{"formula": "Ag2Cr3TaS8", "sg": "P222_1", "xc": "r²SCAN", "bulk modulus B0 [GPa]": 81}
{"formula": "Pd8AgSn2", "sg": "Immm", "xc": "r²SCAN", "avg. Bader vol. (Pd) [Å^3]": 17.0, "avg. Bader vol. (Ag) [Å^3]": 15.4, "avg. Bader vol. (Sn) [Å^3]": 15.3}
{"formula": "K2BaO2", "sg": "P-3m1", "xc": "r²SCAN+rVV10 shifted to the HSE06 gap", "ordinary refractive index at 589 nm": 1.86, "nc(589 nm)": 1.84}
{"formula": "RbAgSn2Br6", "sg": "R3", "xc": "r²SCAN+rVV10 shifted to the HSE06 gap", "ordinary refractive index at 589 nm": 2.35, "nc(589 nm)": 2.36}
{"formula": "Sc2Pd", "sg": "Pnma", "xc": "r²SCAN", "ΔHf [eV per atom]": -0.6}
{"formula": "SrSc(PO4)2", "sg": "C2/m", "xc": "r²SCAN", "ratio of bulk to shear moduli (K/G)": 2.34, "longitudinal speed of sound [km/s]": 5.49, "sound velocity vT (shear mode) [km/s]": 2.86, "average elastic wave velocity vm [km/s]": 3.20, "Debye temperature [K]": 397, "minimum phonon thermal conductivity [W/mK]": 1.1}
{"formula": "Li4InSbO6", "sg": "C2", "xc": "r²SCAN", "antimony 5p occupation number per atom": 1.1, "VBM-referenced center of mass of the occupied Sb 5p partial DOS [eV]": -3.97, "oxygen 2p occupation number per atom": 5.1, "VBM-referenced center of mass of the occupied O 2p partial DOS [eV]": -1.80}
{"formula": "MnNi2AgN", "sg": "P4/mmm", "xc": "r²SCAN", "density of states at the Fermi level [per eV per atom]": 0.33}
{"formula": "FeVO4·H2O", "sg": "P-1", "xc": "r²SCAN+U", "iron 3d occupation number per atom": 5.6, "VBM-referenced center of mass of the occupied Fe 3d partial DOS [eV]": -5.57, "vanadium 3d occupation number per atom": 2.9, "VBM-referenced center of mass of the occupied V 3d partial DOS [eV]": -3.09, "oxygen 2p occupation number per atom": 4.9, "VBM-referenced center of mass of the occupied O 2p partial DOS [eV]": -2.52}
{"formula": "ScMo2O6", "sg": "P2_1", "xc": "r²SCAN+U", "average partial charge on scandium by Bader partitioning [e]": 2.14, "average partial charge on molybdenum by Bader partitioning [e]": 2.54, "average partial charge on oxygen by Bader partitioning [e]": -1.21}
{"formula": "AgAlCr4Se8", "sg": "F-43m", "xc": "r²SCAN", "VBM-referenced center of mass of the occupied Se 4p partial DOS [eV]": -2.91}
{"formula": "ThCr2Si2-type KNi2Se2", "sg": "I4/mmm", "xc": "r²SCAN", "density of states at the Fermi level [per eV per atom]": 0.55}